Computed values

* LiPb2MnO6 (R3, rhombohedral): DFT (r2SCAN) atomic volume 11.9 Å^3/atom
* La3Ni2IrZn3 (P-62m): DFT (r2SCAN) N(EF) including spin-orbit coupling 0.57 per eV per atom, atomisation energy per atom including spin-orbit effects 3.92 eV/atom
* Pb3Sb2Te2S4 (R-3m): r²SCAN+rVV10 density of states effective mass for electrons 0.14 m_0, conduction-band effective DOS at 300 K 1.3e+18 per cm³, spacing of the two lowest CBs 0.48 eV, effective hole mass 0.16 m_0, hole DOS mass mdh 0.15 m_0, hole effective density of states (Nv) at 300 K 1.4e+18 per cm³
* YbNi2Si2 (I4/mmm, tetragonal): DFT (r2SCAN) calculated electronic band gap Eg with SOC included 0.00 eV
* BaMg2NiGa (P4/mmm, tetragonal): DFT (r2SCAN) L* 78, CIELAB a* -3, colour coordinate b* -3, colour coordinate C* (CIELAB) 4
* Ra2ScOsO6 (Fm-3m, cubic): DFT (r2SCAN) separation of the two highest valence bands in the VBM spin channel 0.32 eV
* Zr11Ni4Au9 (Cmmm, orthorhombic): DFT (r2SCAN) N(EF) including spin-orbit coupling 0.48 per eV per atom
* AgBiF5 (C2/c, monoclinic): DFT (r2SCAN) density 5.41 g cm⁻³